SnSi2C3 (P3m1) was studied in GGA-PBE, where its computed width of the largest electronic gap close to EF equals 1.211 eV and its computed energy gap between occupied and unoccupied states equals 1.211 eV.
A neutral Al-on-Ga antisite (Al(Ga)) in ordered LiGa0.5Al0.5Ge (R3m) (24-atom cell) was studied in HSE03, where its computed width of the largest electronic gap close to EF equals 0.371 eV and its computed energy gap between occupied and unoccupied states equals 0.371 eV.
Within DFT-LDA, NiZnGa4 (C2/m) is found to have a DOS near EF (about ±0.2 eV) of 0.315 states/eV per atom.
A neutral O vacancy (V(O)) (3-fold site) in LaYO3 (P3m1) (30-atom cell) was studied in GGA-PBEsol, where its average displacement of first-nearest-neighbor atoms away from the defect site equals 0.074 angstrom and its largest atomic shift in the host crystal equals 0.454 angstrom.
AlB2-type TiB2 (P6/mmm) was studied in r²SCAN, where its DOS near EF (about ±0.4 eV) equals 0.123 states/eV per atom.
The (11-20) surface plane of Ca2N (R-3m) (8.9 Å film) was studied in GGA-PBEsol, where its computed band gap equals 0.00 eV.
Within GGA-PBEsol, MgLiBi (F-43m) is found to have an a-axis lattice constant of 6.480 angstrom, a crystallographic density Dx of 5.863 g/cm3, a ⟨dNN⟩ of 2.806 angstrom and a shortest interatomic distance d_min of 2.806 angstrom. When it is measured, a = 6.76 Å (antifluorite type).
The (001) surface plane of TiGeSi (P2/c) (12.1 Å film) was studied in DFT-LDA, where its work function φ equals 4.78 eV.
A neutral Ta vacancy (V(Ta)) in TaSe2 (P63/mmc) (24-atom cell) was studied in PBE+D3(BJ), where its DOS near EF (about ±0.4 eV) equals 0.579 states/eV per atom.
The (11-20) surface plane of ordered Sc0.5Al0.5N (P3m1) (6.7 Å film) was studied in WC (remark: doubtful: it includes the strain energy of another functional's geometry), where its specific surface energy equals 1.60 J/m2.
Within GGA-PBE, the (100) surface plane of La2Sb (I4/mmm) (7.0 Å film) is found to have a DOS near EF (about ±0.2 eV) of 1.598 states/eV per atom.
In on the Li site (In(Li)) in LiCaP (P31m) (1 in 9) was studied in HSE06@PBE, where its computed width of the largest electronic gap close to EF equals 1.242 eV and its computed energy gap between occupied and unoccupied states equals 1.242 eV.
The (11-20) surface plane of CuPt-ordered GaP0.5As0.5 (6.0 Å film) was studied in WC, where its specific surface energy equals 0.80 J/m2.
The (110) surface plane of CoFe (Pm-3m) (7.9 Å film) was studied in GGA-PBEsol, where its net magnetization equals 2.22 Bohr magnetons per atom.
The neutral Te self-interstitial (Te(i)) in NbWSTe3 (P3m1) (24-atom cell) was studied in rev-vdW-DF2 (remark: doubtful: the cells may differ in a second way, such as a distortion that only some of them made, so their differences needn't come from the stated change), where its largest atomic shift in the host crystal equals 1.240 angstrom.
The (100) surface plane of CoNi2Si6 (Immm) (7.6 Å film) was studied in PET-OMat-S (machine-learned potential), where its specific surface energy equals 1.38 J/m2.
Within GGA-PBE, the (10-10) surface plane of wurtzite GaN (5.5 Å film) is found to have a VBM depth below vacuum of 5.63 eV. When GaN (P63mc) is measured, the ionisation energy is 7.5 eV (p-type; sum of electron affinity and band gap).
Bi3SbS4Br4 (Pm) was studied in PBE+D3, where its me* equals 0.38 m0.
The (001) surface plane of MgSb2 (P21/m) (8.4 Å film) was studied in GGA-PBEsol, where its ⟨dNN⟩ equals 2.874 angstrom, its film thickness (nucleus to nucleus) equals 6.639 angstrom and its shortest interatomic distance d_min equals 2.849 angstrom.
The (010) surface plane of BaN2 (C2/c) (4.4 Å film) was studied in r²SCAN, where its work function φ equals 1.51 eV.
The (11-20) surface plane of BaPbSSe (R3m) (9.0 Å film) was studied in HSE06@PBE, where its computed band gap equals 2.65 eV.
MgAu2Al (P63/mmc) was studied in MACE-MPA-0 (machine-learned potential), where its lowest q = 0 optical phonon frequency ν_opt (minus sign if imaginary) equals 36.43 cm^-1.
The (010) surface plane of FeNiB2 (Pmn21) (10.4 Å film) was studied in r²SCAN (remark: doubtful), where its specific surface energy equals 2.65 J/m2.
Ti on the Zr site (Ti(Zr)) in ZrTaN2 (P-6m2) (1 in 9) was studied in GGA-PBEsol, where its DOS near EF (about ±0.4 eV) equals 0.366 states/eV per atom.
NaLiO (Pnma) was studied in PBEsol+D3(BJ), where its computed band gap equals 3.62 eV.
Within PBE+D3(BJ), a neutral Al vacancy (V(Al)) (site 4 of 4) in ordered AlTe0.25Se0.25S0.5 (P3m1) (32-atom cell) (remark: doubtful) is found to have a total magnetization of the cell of 0.334 Bohr magnetons and a highest spin magnetic moment among all atomic sites of 0.067 Bohr magnetons.
As substituting for Se (site 4 of 5) in Hf3SSe5 (P3m1) (5% As) was studied in GGA-PBEsol (remark: doubtful), where its total magnetization of the cell equals 0.322 Bohr magnetons and its highest spin magnetic moment among all atomic sites equals 0.032 Bohr magnetons.
Within LAK, SrPbS2O6 (Pm) is found to have a harmonic mean of the directional hole effective masses of 1.581 m0.
Within LAK, ordered ZnS0.5Se0.5 (P3m1) is found to have a computed width of the largest electronic gap close to EF of 2.377 eV and a computed energy gap between occupied and unoccupied states of 2.377 eV.
Within GGA-PBE, a (001) film of Cu (about 11 Å thick, with Pt for the outermost Cu) is found to have a DOS near EF (about ±0.2 eV) of 0.668 states/eV per atom.
The (100) surface plane of CoNiSi4 (Pmmn) (5.6 Å film) was studied in GGA-PBEsol, where its ⟨dNN⟩ equals 2.293 angstrom, its film thickness (nucleus to nucleus) equals 3.857 angstrom and its shortest interatomic distance d_min equals 2.277 angstrom.
Within DFT-LDA, ordered CsMgCl1.5I1.5 (Pm) is found to have a computed band gap of 3.52 eV.